r2SCAN gives TlBiO4 (Pmc21) a crystallographic density Dx of 9.02 g/cm^3, a decomposition energy ΔEd (compound minus competing phases) of 117 meV/atom and a cohesive energy per atom of 3.38 eV per atom. r2SCAN predicts that Zr5B3 (Cmcm, no. 63) has a crystallographic density Dx of 6.34 g/cm^3, a decomposition energy ΔEd (compound minus competing phases) of 77 meV/atom, a cohesive energy per atom of 6.40 eV per atom and a total density of states (TDOS) at EF of 0.75 per eV per atom. r²SCAN+U gives MnV4O5 (Cmcm) a crystallographic density Dx of 5.49 g/cm^3 and a decomposition energy ΔEd (compound minus competing phases) of 42 meV/atom. r2SCAN predicts that Mg2AlNbO6 (Pna21, no. 33) has a crystallographic density Dx of 4.12 g/cm^3, a decomposition energy ΔEd (compound minus competing phases) of 31 meV/atom and a cohesive energy per atom of 6.11 eV per atom. r²SCAN+rVV10 gives MgNiFeSnSe4 (Pmmn) a crystallographic density Dx of 5.48 g/cm^3, a decomposition energy ΔEd (compound minus competing phases) of 94 meV/atom, a cohesive energy per atom of 3.82 eV per atom and a total density of states (TDOS) at EF of 0.64 per eV per atom. r2SCAN predicts that Cu2BeO4 (Fd-3m) has a crystallographic density Dx of 5.47 g/cm^3, a decomposition energy ΔEd (compound minus competing phases) of 108 meV/atom and a cohesive energy per atom of 4.47 eV per atom. r²SCAN+U gives CsFe(O2)2 (I41/a, no. 88) a crystallographic density Dx of 4.27 g/cm^3 and a decomposition energy ΔEd (compound minus competing phases) of 243 meV/atom. r2SCAN gives MnCoGe2 (P21/m, no. 11) a crystallographic density Dx of 7.12 g/cm^3, a decomposition energy ΔEd (compound minus competing phases) of 129 meV/atom, a cohesive energy per atom of 3.98 eV per atom and a total density of states (TDOS) at EF of 0.35 per eV per atom. r2SCAN gives Ti2Co3RuIn2 (Pn-3m, no. 224) a crystallographic density Dx of 8.67 g/cm^3, a decomposition energy ΔEd (compound minus competing phases) of 60 meV/atom, a cohesive energy per atom of 4.62 eV per atom and a total density of states (TDOS) at EF of 0.33 per eV per atom. r2SCAN predicts that NaFeSe2 (Fddd, no. 70) has a crystallographic density Dx of 3.75 g/cm^3, a decomposition energy ΔEd (compound minus competing phases) of 33 meV/atom and a cohesive energy per atom of 3.46 eV per atom. r²SCAN+rVV10 gives CuWNO6 (P21/c, no. 14) a crystallographic density Dx of 5.85 g/cm^3, a decomposition energy ΔEd (compound minus competing phases) of 51 meV/atom and a cohesive energy per atom of 5.09 eV per atom. r2SCAN gives BaCo2O4 (Cmc21, no. 36) a crystallographic density Dx of 5.05 g/cm^3, a decomposition energy ΔEd (compound minus competing phases) of 59 meV/atom and a cohesive energy per atom of 5.04 eV per atom.